DFT results

cubic GaAs [F-43m], in shear on (110) along [001], other stresses relaxed; RPBE; shear stress based on instantaneous area at a shear strain γ of 21%: 9.05 GPa; shear stress based on instantaneous area at a shear strain γ of 24.5%: 9.99 GPa; shear stress based on instantaneous area at a shear strain γ of 28%: 10.5 GPa; shear stress based on instantaneous area at a shear strain γ of 31.5%: 10.4 GPa